According to DFT (r2SCAN), the (11-20) face of rhombohedral Ga5NP3As (space group No. 160) (5.6 Å thick film) has a theoretical VBM–CBM gap of 0.73 eV.